RbLuO₂(0001) [R-3m] covered by Sc₂C(0001) [P-3m1] was studied in r2SCAN+rVV10, where its minimum interfacial distance equals 4.55 Å and its interface dipole equals 2.73 eV.

Fm-3m ZrO2(110) on Pnma GeS(001) was studied in r2SCAN+rVV10 with HSE06 band edges, where its VBO (ZrO₂ − GeS) equals -2.38 eV and its CBO (ZrO₂ − GeS) equals 0.931 eV.

Zn0.875Cd0.125S0.6875Te0.3125/Cd0.1875Mg0.8125S on GaAs(001) was studied in HSE06 with spin–orbit coupling, where its CBO (Cd₀.₁₈₇₅Mg₀.₈₁₂₅S − Zn₀.₈₇₅Cd₀.₁₂₅S₀.₆₈₇₅Te₀.₃₁₂₅) equals 0.273 eV, its VBO (Zn₀.₈₇₅Cd₀.₁₂₅S₀.₆₈₇₅Te₀.₃₁₂₅ − Cd₀.₁₈₇₅Mg₀.₈₁₂₅S) equals 1.67 eV, its computed band gap Eg of Zn₀.₈₇₅Cd₀.₁₂₅S₀.₆₈₇₅Te₀.₃₁₂₅ equals 1.95 eV and its computed band gap Eg of Cd₀.₁₈₇₅Mg₀.₈₁₂₅S equals 3.89 eV.

Within r2SCAN+rVV10, Pt₂Ge₃(100) [Pnma] covered by YH₂(110) [Fm-3m] is found to have a minimum interfacial distance of 1.71 Å and a contact potential difference of -2.98 eV.

Within r2SCAN+rVV10, Ba₃V₂O₈(01-12) [R-3m] covered by LaRhO₃(001) [Pnma] is found to have a work of separation W_sep of 1.42 J m⁻², a minimum interfacial distance of 2.24 Å and an interface dipole of 0.963 eV.

Hg3SiS2F6 (space group P-3m1) was studied in r2SCAN+rVV10, where its calculated density equals 6.59 g cm⁻³, its signed distance to the hull of all other phases (positive above) equals 53 meV atom⁻¹ and its atomisation energy per atom equals 3.53 eV atom⁻¹. Measurements on Hg3SiS2F6 (β, hexagonal) find a density of 6.73 g/cm³ (direct experimental density).

Within r²SCAN, Al₃Mn/ZrO₂ (remark: a learned potential made the glass; this method failed a lab check: effective work function on HfO₂) is found to have an EWF of 3.68 eV.

Within r2SCAN+rVV10 with HSE06 band edges, P63/mmc WB2(0001) on Cmcm Sr3Sn2O7(001) (remark: this method failed a lab check: a barrier's change between two metals on one substrate) is found to have an n-type barrier height of 0.347 eV and a p-type barrier height of 3.78 eV.

Ba₂OTe(001) [P4/nmm] covered by YZn(100) [Pm-3m] was studied in r2SCAN+rVV10 (remark: this method failed a lab check: work of separation), where its work of separation W_sep equals 0.676 J m⁻².

Within r2SCAN+rVV10, PrSF(001) [P4/nmm] covered by LiI(100) [Fm-3m] is found to have a work of separation W_sep of 0.217 J m⁻², a minimum interfacial distance of 2.64 Å and an interface dipole of -0.0983 eV.

BeP₂(11-1) [C2/c] covered by Lu(0001) [P6₃/mmc] was studied in r2SCAN+rVV10, where its minimum interfacial distance equals 2.80 Å and its interface dipole equals -0.898 eV.

orthorhombic V₃SiC (space group Cmcm, #63) was studied in r²SCAN, where its incompressibility equals 230 GPa.